Simulation summary

ordered Cd0.375Hg0.625S0.75Se0.25 (space group P3m1) by HSE06 => calculated energy band gap 0.45 eV
Li5AgH4At2 (space group C222) by HSE06 => calculated energy band gap 2.72 eV
Pb2SeS3 (space group Pm) by PBEsol => calculated energy band gap 0.48 eV
ordered Cs0.5K0.5HS (space group Pm), +1% biaxial strain in the (100) plane by r2SCAN+SOC => calculated energy band gap 3.47 eV